Calculations on SiH2Cl/Si-terminated Mo3Si(110) with an I precoverage of 5.9 nm⁻² (lateral cell area: 1.35 nm²) with rev-vdW-DF2 yield a shortest bond between an Si atom of the adsorbate and an Si atom of the surface of 2.30 Å, a nearest surface Mo distance from adsorbate Si of 2.75 Å, a nearest surface Mo distance from adsorbate H of 1.86 Å, a longest Si-H bond length in the adsorbate of 1.62 Å and a Si–Cl bond length in the adsorbate of 2.07 Å.
With r²SCAN with semicore states, we obtain for the 24 Zn atoms in a-GaZnO (Ga:Zn = 2:1) (defect-free, melt-quenched sample 7) (remark: such values missed their lab check; a learned potential made the glass) an all-site mean magnitude of C_Q (eQV_zz/h) for ⁶⁷Zn of 26.5 MHz, a mean absolute value of C_Q (e²qQ/h) for ⁶⁷Zn in the 21 ZnO4 polyhedra of 27.4 MHz and a mean absolute value of C_Q (e²qQ/h) for ⁶⁷Zn in the 3 ZnO5 polyhedra of 20.3 MHz.